Task: estimate the ωB97X-D3(BJ) result for the reactant complex of the gas-phase abstraction ScCp2Cl + SiCl3 → ScCp2 + SiCl4 (doublet state).
Answer: Sc–Cl separation for the bond that undergoes scission in the reaction 2.51 Å, MBO of the Sc–Cl bond that breaks in the reaction 0.65, d(Si–Cl) for the bond formed by the reaction 2.52 Å and Mayer bond index of the Si-Cl bond that the reaction creates 0.47

Task: estimate the ωB97X-D3(BJ) result for the reactant complex of the gas-phase silylation ScCl3 + Si2Cl6 → Sc(SiCl3)Cl2 + SiCl4 (singlet).
Answer: Sc–Cl separation for the bond that undergoes scission in the reaction 2.30 Å, MBO of the Sc–Cl bond that breaks in the reaction 0.95, length of the silicon–silicon bond that breaks during the reaction 2.34 Å, Mayer bond index of the scissile Si–Si bond 0.89, d(Sc–Si) for the bond formed by the reaction 3.84 Å and Mayer bond index of the Sc-Si bond that the reaction creates 0.00

Q: What does ωB97X-D3(BJ) give for the gas-phase protolysis Sc(Me-amd)3 + HCl → Sc(Me-amd)2Cl + HMe-amd (HMe-amd: N,N'-dimethylacetamidine, Me-amd: N,N'-dimethylacetamidinate)?
A: The interatomic distance R(Sc-Cl) of the newly created bond in the first product is 2.34 Å, the Mayer's bond order for the new scandium-chlorine bond in the first-listed product is 0.95, the Hirshfeld stockholder charge on the first product's scandium atom is 0.54 e, the distance between the newly bonded H and N atoms in the second product is 1.00 Å and the Mayer bond order (MBO) of the newly formed H–N bond in the second product is 0.97.